According to HSE06 + Boltzmann transport with a constant mean free path, Pd₂Sn (space group Pnma) (r2SCAN cell and atomic positions, with c > a > b) (remark: not checked against measurements) has a transverse Lorentz-force magnetoresistance Δρ/ρ (mean over three axes, B × MFP = 100 T nm) of 2.0 %, a transverse Lorentz-force magnetoresistance Δρ/ρ (mean over three axes, B × MFP = 1000 T nm) of 37 %, an orbital contribution to the longitudinal magnetoresistance at Bλ = 100 T nm, averaged over x, y and z of 1.5 % and an orbital contribution to the longitudinal magnetoresistance at Bλ = 1000 T nm, averaged over x, y and z of 25 %.
At the r2SCAN + Boltzmann transport with a constant mean free path level, Mg₅Tl₂ (space group Ibam) (DFT-r2SCAN optimised structure, c0 < a0 < b0) (remark: not checked against measurements) shows a transverse Lorentz-force magnetoresistance Δρ/ρ (mean over three axes, B × MFP = 100 T nm) of 4.8 %, a transverse Lorentz-force magnetoresistance Δρ/ρ (mean over three axes, B × MFP = 1000 T nm) of 78 %, an orbital contribution to the longitudinal magnetoresistance at Bλ = 100 T nm, averaged over x, y and z of 2.5 % and an orbital contribution to the longitudinal magnetoresistance at Bλ = 1000 T nm, averaged over x, y and z of 30 %.
At the HSE06 + Boltzmann transport with a constant mean free path level, SrNi₂Sb₂ (space group I4/mmm) (DFT-r2SCAN optimised crystal structure) (remark: not checked against measurements) shows a transverse Lorentz-force magnetoresistance Δρ/ρ (mean over three axes, B × MFP = 100 T nm) of 0.74 %, a transverse Lorentz-force magnetoresistance Δρ/ρ (mean over three axes, B × MFP = 1000 T nm) of 23 %, an orbital contribution to the longitudinal magnetoresistance at Bλ = 100 T nm, averaged over x, y and z of 0.17 % and an orbital contribution to the longitudinal magnetoresistance at Bλ = 1000 T nm, averaged over x, y and z of 6.4 %.
According to HSE06 + Boltzmann transport with a constant mean free path, ScAgGe (space group P6̄2m) (DFT-r2SCAN optimised crystal structure) (remark: not checked against measurements) has a transverse Lorentz-force magnetoresistance Δρ/ρ (mean over three axes, B × MFP = 100 T nm) of 3.2 %, a transverse Lorentz-force magnetoresistance Δρ/ρ (mean over three axes, B × MFP = 1000 T nm) of 140 %, an orbital contribution to the longitudinal magnetoresistance at Bλ = 100 T nm, averaged over x, y and z of 1.3 % and an orbital contribution to the longitudinal magnetoresistance at Bλ = 1000 T nm, averaged over x, y and z of 25 %.
According to r2SCAN + Boltzmann transport with a constant mean free path, Sr₂Rh (space group Fm3̄m) (DFT-r2SCAN optimised crystal structure) (remark: not checked against measurements; the lattice has imaginary phonons at 295 K in one or more functionals) has a transverse Lorentz-force magnetoresistance Δρ/ρ (mean over three axes, B × MFP = 100 T nm) of 0.37 %, a transverse Lorentz-force magnetoresistance Δρ/ρ (mean over three axes, B × MFP = 1000 T nm) of 23 %, an orbital contribution to the longitudinal magnetoresistance at Bλ = 100 T nm, averaged over x, y and z of 0.62 % and an orbital contribution to the longitudinal magnetoresistance at Bλ = 1000 T nm, averaged over x, y and z of 28 %.
At the r2SCAN + Boltzmann transport with a constant mean free path level, ScOsB2 (space group Pnma) (r2SCAN structure, axes b < a < c) (remark: not checked against measurements) shows a transverse Lorentz-force magnetoresistance Δρ/ρ (mean over three axes, B × MFP = 100 T nm) of 1.9 %, a transverse Lorentz-force magnetoresistance Δρ/ρ (mean over three axes, B × MFP = 1000 T nm) of 49 %, an orbital contribution to the longitudinal magnetoresistance at Bλ = 100 T nm, averaged over x, y and z of 1.2 % and an orbital contribution to the longitudinal magnetoresistance at Bλ = 1000 T nm, averaged over x, y and z of 19 %.
According to HSE06 + Boltzmann transport with a constant mean free path, Mg2Ga5 (space group I4/mmm) (r2SCAN structure) (remark: not checked against measurements) has a transverse Lorentz-force magnetoresistance Δρ/ρ (mean over three axes, B × MFP = 100 T nm) of 3.2 %, a transverse Lorentz-force magnetoresistance Δρ/ρ (mean over three axes, B × MFP = 1000 T nm) of 66 %, an orbital contribution to the longitudinal magnetoresistance at Bλ = 100 T nm, averaged over x, y and z of 1.3 % and an orbital contribution to the longitudinal magnetoresistance at Bλ = 1000 T nm, averaged over x, y and z of 22 %.
According to HSE06 + Boltzmann transport with a constant mean free path, inverse perovskite Sc₃InC (DFT-r2SCAN optimised crystal structure) (remark: not checked against measurements; its Fermi surface is small, so slight doping could change this greatly) has a transverse Lorentz-force magnetoresistance Δρ/ρ (mean over three axes, B × MFP = 100 T nm) of 5.0 %, a transverse Lorentz-force magnetoresistance Δρ/ρ (mean over three axes, B × MFP = 1000 T nm) of 210 %, an orbital contribution to the longitudinal magnetoresistance at Bλ = 100 T nm, averaged over x, y and z of 1.2 % and an orbital contribution to the longitudinal magnetoresistance at Bλ = 1000 T nm, averaged over x, y and z of 10 %.
According to LAK + Boltzmann transport with a constant mean free path, LaPdPb (space group P6̄2m) (DFT-r2SCAN optimised crystal structure) (remark: not checked against measurements) has a transverse Lorentz-force magnetoresistance Δρ/ρ (mean over three axes, B × MFP = 100 T nm) of 0.94 %, a transverse Lorentz-force magnetoresistance Δρ/ρ (mean over three axes, B × MFP = 1000 T nm) of 49 %, an orbital contribution to the longitudinal magnetoresistance at Bλ = 100 T nm, averaged over x, y and z of 0.14 % and an orbital contribution to the longitudinal magnetoresistance at Bλ = 1000 T nm, averaged over x, y and z of 3.0 %.
According to r2SCAN + spin-orbit coupling + Boltzmann transport with a constant mean free path, CrB-type ZrAl (space group Cmcm) (at the r2SCAN equilibrium geometry, lattice constants ordered a < c < b) (remark: not checked against measurements) has a transverse Lorentz-force magnetoresistance Δρ/ρ (mean over three axes, B × MFP = 100 T nm) of 0.83 %, a transverse Lorentz-force magnetoresistance Δρ/ρ (mean over three axes, B × MFP = 1000 T nm) of 27 %, an orbital contribution to the longitudinal magnetoresistance at Bλ = 100 T nm, averaged over x, y and z of 0.43 % and an orbital contribution to the longitudinal magnetoresistance at Bλ = 1000 T nm, averaged over x, y and z of 11 %.
At the LAK + Boltzmann transport with a constant mean free path level, Nb5Ga13 (space group Cmmm) (r2SCAN structure, axes c < a < b) (remark: not checked against measurements) shows a transverse Lorentz-force magnetoresistance Δρ/ρ (mean over three axes, B × MFP = 100 T nm) of 3.3 %, a transverse Lorentz-force magnetoresistance Δρ/ρ (mean over three axes, B × MFP = 1000 T nm) of 94 %, an orbital contribution to the longitudinal magnetoresistance at Bλ = 100 T nm, averaged over x, y and z of 1.1 % and an orbital contribution to the longitudinal magnetoresistance at Bλ = 1000 T nm, averaged over x, y and z of 16 %.
According to HSE06 + Boltzmann transport with a constant mean free path, LaRh₂Si₂ (space group I4/mmm) (DFT-r2SCAN optimised crystal structure) (remark: not checked against measurements) has a transverse Lorentz-force magnetoresistance Δρ/ρ (mean over three axes, B × MFP = 100 T nm) of 0.63 %, a transverse Lorentz-force magnetoresistance Δρ/ρ (mean over three axes, B × MFP = 1000 T nm) of 17 %, an orbital contribution to the longitudinal magnetoresistance at Bλ = 100 T nm, averaged over x, y and z of 0.21 % and an orbital contribution to the longitudinal magnetoresistance at Bλ = 1000 T nm, averaged over x, y and z of 11 %.
At the HSE06 + Boltzmann transport with a constant mean free path level, Lu3Os (space group Pnma) (r2SCAN structure, axes c < a < b) (remark: not checked against measurements) shows a transverse Lorentz-force magnetoresistance Δρ/ρ (mean over three axes, B × MFP = 100 T nm) of 3.9 %, a transverse Lorentz-force magnetoresistance Δρ/ρ (mean over three axes, B × MFP = 1000 T nm) of 95 %, an orbital contribution to the longitudinal magnetoresistance at Bλ = 100 T nm, averaged over x, y and z of 2.1 % and an orbital contribution to the longitudinal magnetoresistance at Bλ = 1000 T nm, averaged over x, y and z of 43 %.
At the r2SCAN + Boltzmann transport with a constant mean free path level, LuZn₂ (space group Imma) (r2SCAN-relaxed structure, a < b < c) (remark: not checked against measurements) shows a transverse Lorentz-force magnetoresistance Δρ/ρ (mean over three axes, B × MFP = 100 T nm) of 1.1 %, a transverse Lorentz-force magnetoresistance Δρ/ρ (mean over three axes, B × MFP = 1000 T nm) of 27 %, an orbital contribution to the longitudinal magnetoresistance at Bλ = 100 T nm, averaged over x, y and z of 0.44 % and an orbital contribution to the longitudinal magnetoresistance at Bλ = 1000 T nm, averaged over x, y and z of 10 %.
At the PBEsol + Boltzmann transport with a constant mean free path level, Os2Al3 (space group I4/mmm) (r2SCAN structure) (remark: not checked against measurements) shows a transverse Lorentz-force magnetoresistance Δρ/ρ (mean over three axes, B × MFP = 100 T nm) of 0.53 %, a transverse Lorentz-force magnetoresistance Δρ/ρ (mean over three axes, B × MFP = 1000 T nm) of 24 %, an orbital contribution to the longitudinal magnetoresistance at Bλ = 100 T nm, averaged over x, y and z of 0.13 % and an orbital contribution to the longitudinal magnetoresistance at Bλ = 1000 T nm, averaged over x, y and z of 6.9 %.
According to r2SCAN + Boltzmann transport with a constant mean free path, Pt₅GaP (space group P4/mmm) (DFT-r2SCAN optimised crystal structure) (remark: not checked against measurements; the lattice has imaginary phonons at 295 K in one or more functionals) has a transverse Lorentz-force magnetoresistance Δρ/ρ (mean over three axes, B × MFP = 100 T nm) of 1.3 %, a transverse Lorentz-force magnetoresistance Δρ/ρ (mean over three axes, B × MFP = 1000 T nm) of 45 %, an orbital contribution to the longitudinal magnetoresistance at Bλ = 100 T nm, averaged over x, y and z of 0.40 % and an orbital contribution to the longitudinal magnetoresistance at Bλ = 1000 T nm, averaged over x, y and z of 9.3 %.
According to r2SCAN + spin-orbit coupling + Boltzmann transport with a constant mean free path, LuNi₂B₂C (space group I4/mmm) (DFT-r2SCAN optimised crystal structure) (remark: not checked against measurements) has a transverse Lorentz-force magnetoresistance Δρ/ρ (mean over three axes, B × MFP = 100 T nm) of 1.0 %, a transverse Lorentz-force magnetoresistance Δρ/ρ (mean over three axes, B × MFP = 1000 T nm) of 27 %, an orbital contribution to the longitudinal magnetoresistance at Bλ = 100 T nm, averaged over x, y and z of 0.52 % and an orbital contribution to the longitudinal magnetoresistance at Bλ = 1000 T nm, averaged over x, y and z of 16 %.
According to PBEsol + Boltzmann transport with a constant mean free path, MgIn₃ (space group Pm3̄m) (DFT-r2SCAN optimised crystal structure) (remark: not checked against measurements) has a transverse Lorentz-force magnetoresistance Δρ/ρ (mean over three axes, B × MFP = 100 T nm) of 1.9 %, a transverse Lorentz-force magnetoresistance Δρ/ρ (mean over three axes, B × MFP = 1000 T nm) of 43 %, an orbital contribution to the longitudinal magnetoresistance at Bλ = 100 T nm, averaged over x, y and z of 0.82 % and an orbital contribution to the longitudinal magnetoresistance at Bλ = 1000 T nm, averaged over x, y and z of 14 %.
At the HSE06 + Boltzmann transport with a constant mean free path level, SrHg₂In₂ (space group I4/mmm) (DFT-r2SCAN optimised crystal structure) (remark: not checked against measurements) shows a transverse Lorentz-force magnetoresistance Δρ/ρ (mean over three axes, B × MFP = 100 T nm) of 2.2 %, a transverse Lorentz-force magnetoresistance Δρ/ρ (mean over three axes, B × MFP = 1000 T nm) of 54 %, an orbital contribution to the longitudinal magnetoresistance at Bλ = 100 T nm, averaged over x, y and z of 0.79 % and an orbital contribution to the longitudinal magnetoresistance at Bλ = 1000 T nm, averaged over x, y and z of 14 %.
At the r2SCAN + spin-orbit coupling + Boltzmann transport with a constant mean free path level, YGa2 (space group P6/mmm) (r2SCAN structure) (remark: not checked against measurements; the lattice has imaginary phonons at 295 K in one or more functionals) shows a transverse Lorentz-force magnetoresistance Δρ/ρ (mean over three axes, B × MFP = 100 T nm) of 0.67 %, a transverse Lorentz-force magnetoresistance Δρ/ρ (mean over three axes, B × MFP = 1000 T nm) of 24 %, an orbital contribution to the longitudinal magnetoresistance at Bλ = 100 T nm, averaged over x, y and z of 0.26 % and an orbital contribution to the longitudinal magnetoresistance at Bλ = 1000 T nm, averaged over x, y and z of 12 %.
According to LAK + Boltzmann transport with a constant mean free path, Cu3Au-type Pt₃Zn (DFT-r2SCAN optimised crystal structure) (remark: not checked against measurements) has a transverse Lorentz-force magnetoresistance Δρ/ρ (mean over three axes, B × MFP = 100 T nm) of 0.91 %, a transverse Lorentz-force magnetoresistance Δρ/ρ (mean over three axes, B × MFP = 1000 T nm) of 34 %, an orbital contribution to the longitudinal magnetoresistance at Bλ = 100 T nm, averaged over x, y and z of 0.40 % and an orbital contribution to the longitudinal magnetoresistance at Bλ = 1000 T nm, averaged over x, y and z of 11 %.
According to HSE06 + Boltzmann transport with a constant mean free path, fluorite-type ScH₂ (DFT-r2SCAN optimised crystal structure) (remark: not checked against measurements) has a transverse Lorentz-force magnetoresistance Δρ/ρ (mean over three axes, B × MFP = 100 T nm) of 0.048 %, a transverse Lorentz-force magnetoresistance Δρ/ρ (mean over three axes, B × MFP = 1000 T nm) of 4.2 %, an orbital contribution to the longitudinal magnetoresistance at Bλ = 100 T nm, averaged over x, y and z of 0.055 % and an orbital contribution to the longitudinal magnetoresistance at Bλ = 1000 T nm, averaged over x, y and z of 4.7 %.
At the PBEsol + Boltzmann transport with a constant mean free path level, SrPdGa3 (space group Cmcm) (r2SCAN structure, axes c < a < b) (remark: not checked against measurements) shows a transverse Lorentz-force magnetoresistance Δρ/ρ (mean over three axes, B × MFP = 100 T nm) of 2.8 %, a transverse Lorentz-force magnetoresistance Δρ/ρ (mean over three axes, B × MFP = 1000 T nm) of 55 %, an orbital contribution to the longitudinal magnetoresistance at Bλ = 100 T nm, averaged over x, y and z of 1.6 % and an orbital contribution to the longitudinal magnetoresistance at Bλ = 1000 T nm, averaged over x, y and z of 25 %.
According to PBEsol + Boltzmann transport with a constant mean free path, La₃TiBi₅ (space group P6₃/mcm) (DFT-r2SCAN optimised crystal structure) (remark: not checked against measurements; without dispersion, so weakly bound layers or chains may lie too far apart) has a transverse Lorentz-force magnetoresistance Δρ/ρ (mean over three axes, B × MFP = 100 T nm) of 3.6 %, a transverse Lorentz-force magnetoresistance Δρ/ρ (mean over three axes, B × MFP = 1000 T nm) of 61 %, an orbital contribution to the longitudinal magnetoresistance at Bλ = 100 T nm, averaged over x, y and z of 2.4 % and an orbital contribution to the longitudinal magnetoresistance at Bλ = 1000 T nm, averaged over x, y and z of 34 %.
According to PBEsol + Boltzmann transport with a constant mean free path, LaAuIn (space group P6̄2m) (DFT-r2SCAN optimised crystal structure) (remark: not checked against measurements) has a transverse Lorentz-force magnetoresistance Δρ/ρ (mean over three axes, B × MFP = 100 T nm) of 0.71 %, a transverse Lorentz-force magnetoresistance Δρ/ρ (mean over three axes, B × MFP = 1000 T nm) of 29 %, an orbital contribution to the longitudinal magnetoresistance at Bλ = 100 T nm, averaged over x, y and z of 0.26 % and an orbital contribution to the longitudinal magnetoresistance at Bλ = 1000 T nm, averaged over x, y and z of 8.9 %.
At the HSE06 + Boltzmann transport with a constant mean free path level, Ti₂InN (space group P6₃/mmc) (DFT-r2SCAN optimised crystal structure) (remark: not checked against measurements) shows a transverse Lorentz-force magnetoresistance Δρ/ρ (mean over three axes, B × MFP = 100 T nm) of 1.7 %, a transverse Lorentz-force magnetoresistance Δρ/ρ (mean over three axes, B × MFP = 1000 T nm) of 44 %, an orbital contribution to the longitudinal magnetoresistance at Bλ = 100 T nm, averaged over x, y and z of 0.55 % and an orbital contribution to the longitudinal magnetoresistance at Bλ = 1000 T nm, averaged over x, y and z of 9.4 %.
At the r2SCAN + spin-orbit coupling + Boltzmann transport with a constant mean free path level, CaRh₆As₄ (space group P6̄m2) (DFT-r2SCAN optimised crystal structure) (remark: not checked against measurements) shows a transverse Lorentz-force magnetoresistance Δρ/ρ (mean over three axes, B × MFP = 100 T nm) of 1.4 %, a transverse Lorentz-force magnetoresistance Δρ/ρ (mean over three axes, B × MFP = 1000 T nm) of 44 %, an orbital contribution to the longitudinal magnetoresistance at Bλ = 100 T nm, averaged over x, y and z of 0.77 % and an orbital contribution to the longitudinal magnetoresistance at Bλ = 1000 T nm, averaged over x, y and z of 16 %.
At the HSE06 + Boltzmann transport with a constant mean free path level, BaAu (space group Pnma) (r²SCAN geometry, b < c < a setting) (remark: not checked against measurements) shows a transverse Lorentz-force magnetoresistance Δρ/ρ (mean over three axes, B × MFP = 100 T nm) of 2.5 %, a transverse Lorentz-force magnetoresistance Δρ/ρ (mean over three axes, B × MFP = 1000 T nm) of 80 %, an orbital contribution to the longitudinal magnetoresistance at Bλ = 100 T nm, averaged over x, y and z of 1.3 % and an orbital contribution to the longitudinal magnetoresistance at Bλ = 1000 T nm, averaged over x, y and z of 27 %.
According to HSE06 + Boltzmann transport with a constant mean free path, D022 VNi₃ (DFT-r2SCAN optimised crystal structure) (remark: not checked against measurements) has a transverse Lorentz-force magnetoresistance Δρ/ρ (mean over three axes, B × MFP = 100 T nm) of 0.16 %, a transverse Lorentz-force magnetoresistance Δρ/ρ (mean over three axes, B × MFP = 1000 T nm) of 11 %, an orbital contribution to the longitudinal magnetoresistance at Bλ = 100 T nm, averaged over x, y and z of 0.15 % and an orbital contribution to the longitudinal magnetoresistance at Bλ = 1000 T nm, averaged over x, y and z of 11 %.
According to r2SCAN + spin-orbit coupling + Boltzmann transport with a constant mean free path, ZrMoGe (space group Pnma) (r2SCAN structure, axes b < a < c) (remark: not checked against measurements) has a transverse Lorentz-force magnetoresistance Δρ/ρ (mean over three axes, B × MFP = 100 T nm) of 4.0 %, a transverse Lorentz-force magnetoresistance Δρ/ρ (mean over three axes, B × MFP = 1000 T nm) of 90 %, an orbital contribution to the longitudinal magnetoresistance at Bλ = 100 T nm, averaged over x, y and z of 1.1 % and an orbital contribution to the longitudinal magnetoresistance at Bλ = 1000 T nm, averaged over x, y and z of 20 %.
According to r2SCAN + Boltzmann transport with a constant mean free path, YNi₂Al₃ (space group P6/mmm) (DFT-r2SCAN optimised crystal structure) (remark: not checked against measurements) has a transverse Lorentz-force magnetoresistance Δρ/ρ (mean over three axes, B × MFP = 100 T nm) of 6.3 %, a transverse Lorentz-force magnetoresistance Δρ/ρ (mean over three axes, B × MFP = 1000 T nm) of 100 %, an orbital contribution to the longitudinal magnetoresistance at Bλ = 100 T nm, averaged over x, y and z of 2.8 % and an orbital contribution to the longitudinal magnetoresistance at Bλ = 1000 T nm, averaged over x, y and z of 32 %.
According to LAK + Boltzmann transport with a constant mean free path, NbRh (space group P4/mmm) (DFT-r2SCAN optimised crystal structure) (remark: not checked against measurements; the lattice has imaginary phonons at 295 K in one or more functionals) has a transverse Lorentz-force magnetoresistance Δρ/ρ (mean over three axes, B × MFP = 100 T nm) of 0.39 %, a transverse Lorentz-force magnetoresistance Δρ/ρ (mean over three axes, B × MFP = 1000 T nm) of 13 %, an orbital contribution to the longitudinal magnetoresistance at Bλ = 100 T nm, averaged over x, y and z of 0.15 % and an orbital contribution to the longitudinal magnetoresistance at Bλ = 1000 T nm, averaged over x, y and z of 5.5 %.